Compound & Space group & System & Method & Remark & Result \\
\hline
NaTiS2 & No. 164 & at 15 GPa & revTPSS & - & DOS near E_F (about ±0.2 eV) 0.433 states/eV per atom; mean magnitude of the group velocity on the Fermi surface 4.243 10⁵ m/s \\
Nb4Cr & No. 87 & - & GGA-PBEsol & - & DOS near E_F (about ±0.2 eV) 1.230 states/eV per atom \\
Zr3O & No. 182 & +0.5% biaxial strain in the (0001) plane & optB86b-vdW & - & DOS near E_F (about ±0.2 eV) 0.717 states/eV per atom \\
Ca2Au2Ga3Al & Cm & at 2 GPa & GGA-PBEsol & - & DOS near E_F (about ±0.2 eV) 0.305 states/eV per atom \\
Ti3S4Te2 & No. 12 & on the lattice of Hf3S4Te2 & rVV10 & doubtful: the average over energy may be far from the value at the Fermi level itself, and can even change the other way & DOS near E_F (about ±0.2 eV) 0.505 states/eV per atom \\
Cu3AuSn6 & No. 166 & -3% uniaxial strain along [0001], other dimensions held & vdW-DF2 & - & DOS near E_F (about ±0.2 eV) 0.404 states/eV per atom \\
Sc4RuNi2Zn & R-3m & - & r2SCAN meta-GGA & - & DOS near E_F (about ±0.2 eV) 0.562 states/eV per atom \\
YNiCu & No. 51 & +1% biaxial strain in the (100) plane & SCAN+rVV10 & - & DOS near E_F (about ±0.2 eV) 0.614 states/eV per atom \\
WAlO4 & No. 65 & +0.75% biaxial strain in the (001) plane & HSE06 hybrid DFT & - & DOS near E_F (about ±0.2 eV) 0.056 states/eV per atom; strain energy 1.819 meV/atom; average in-plane normal stress (+ tensile, − compressive) 3.963 GPa \\
Co4PtMn3 & No. 160 & - & DFT-LDA & doubtful & DOS near E_F (about ±0.2 eV) 1.484 states/eV per atom; spin polarisation near the Fermi level -17.15 %; largest local magnetic moment (spin contribution) 1.517 μ_B \\
Cr2Mo5 & No. 12 & - & r2SCAN meta-GGA & - & DOS near E_F (about ±0.2 eV) 0.615 states/eV per atom; shear modulus (VRH average) 117.6 GPa; modulus of elasticity (Hill average) 307.9 GPa; VRH Poisson's ratio 0.308; polycrystalline longitudinal sound velocity 6.668 km s⁻¹; shear sound speed (polycrystalline) 3.509 km s⁻¹ \\
Co4Ni & Immm & -1% biaxial strain in the (100) plane & GGA-PBEsol & - & DOS near E_F (about ±0.2 eV) 1.085 states/eV per atom; spin polarisation near the Fermi level -72.11 %; largest local magnetic moment (spin contribution) 1.611 μ_B; average in-plane normal stress (+ tensile, − compressive) -4.896 GPa \\
Ta2FeCu & P4/mmm & on the lattice of Hf2FeCu & HSE06 hybrid DFT & - & DOS near E_F (about ±0.2 eV) 0.732 states/eV per atom; spin polarisation near the Fermi level -1.03 %; largest local magnetic moment (spin contribution) 2.889 μ_B \\
La4AsSe3 & No. 166 & - & r2SCAN meta-GGA & doubtful: the k-mesh, or the interpolation on it, may be too coarse & DOS near E_F (about ±0.2 eV) 0.461 states/eV per atom \\
PtNi2Ga & No. 119 & at 2.5 GPa & GGA-PBEsol & - & DOS near E_F (about ±0.2 eV) 1.241 states/eV per atom; mean magnitude of the group velocity on the Fermi surface 2.189 10⁵ m/s \\
CoNi3 & P-6m2 & +1.5% biaxial strain in the (0001) plane, other dimensions held & GGA-PBEsol & doubtful: the average over energy may be far from the value at the Fermi level itself, and can even change the other way & DOS near E_F (about ±0.2 eV) 1.451 states/eV per atom \\
SnMo2Se4Te2 & No. 156 & - & TASK & - & DOS near E_F (about ±0.2 eV) 0.178 states/eV per atom \\
TiNbPd8 & P4/m & - & HSE06 hybrid DFT & - & DOS near E_F (about ±0.2 eV) 0.624 states/eV per atom \\
Au3BiTe4 & No. 12 & - & HSE06 hybrid DFT & - & DOS near E_F (about ±0.2 eV) 0.237 states/eV per atom \\
Hf2RhZn3 & No. 99 & - & r2SCAN meta-GGA & - & DOS near E_F (about ±0.2 eV) 0.610 states/eV per atom \\
Ge5Si4C & Imm2 & at 2.5 GPa & GFN1-xTB (tight binding) & - & DOS near E_F (about ±0.2 eV) 0.082 states/eV per atom \\
Ti2MoSeTe5 & No. 8 & - & rVV10 & - & DOS near E_F (about ±0.2 eV) 0.952 states/eV per atom \\
TiMnTe4 & No. 164 & - & DFT-LDA & - & DOS near E_F (about ±0.2 eV) 0.610 states/eV per atom; spin polarisation near the Fermi level -32.68 %; largest local magnetic moment (spin contribution) 2.336 μ_B; MCA energy (positive for easy-axis anisotropy) 0.272 meV/atom; volumetric magnetocrystalline anisotropy K_mc (positive for easy axis, negative for easy plane) 1.865 MJ/m³; m_L (most magnetic element) 0.053 μ_B \\
Ti3RuRh2 & P4/mmm & - & MS-B86bl & - & DOS near E_F (about ±0.2 eV) 0.972 states/eV per atom \\
FePt6Au & No. 123 & - & DFT-LDA & doubtful & DOS near E_F (about ±0.2 eV) 0.916 states/eV per atom; spin polarisation near the Fermi level -15.37 %; MCA energy (positive for easy-axis anisotropy) 0.220 meV/atom; volumetric magnetocrystalline anisotropy K_mc (positive for easy axis, negative for easy plane) 2.414 MJ/m³ \\
CaPt6B2 & No. 191 & at 3 GPa & GGA-PBEsol & - & DOS near E_F (about ±0.2 eV) 0.296 states/eV per atom \\
AuZn5 & No. 216 & - & TPSS & - & DOS near E_F (about ±0.2 eV) 0.337 states/eV per atom \\
Rh2CoGe & No. 139 & on the lattice of Rh2CoPb & AM05 & - & DOS near E_F (about ±0.2 eV) 1.233 states/eV per atom; mean magnitude of the group velocity on the Fermi surface 2.300 10⁵ m/s; spin polarisation near the Fermi level -57.09 %; largest local magnetic moment (spin contribution) 1.862 μ_B \\
BaPt3Cu2 & No. 191 & - & GGA-PBEsol & - & DOS near E_F (about ±0.2 eV) 0.526 states/eV per atom; shear modulus (VRH average) 65.90 GPa; modulus of elasticity (Hill average) 172.0 GPa; elastic stiffness constant C11 235.0 GPa; elastic stiffness constant C12 102.3 GPa; elastic stiffness constant C13 100.9 GPa \\
Zr4NbGa3 & I4/mmm & - & MS1 & - & DOS near E_F (about ±0.2 eV) 0.378 states/eV per atom \\
luzonite Cu3AsS4 & - & - & v2-sregTM & - & DOS near E_F (about ±0.2 eV) 0.084 states/eV per atom \\
Nb5WSi4 & No. 123 & - & r2SCAN meta-GGA & - & DOS near E_F (about ±0.2 eV) 0.643 states/eV per atom \\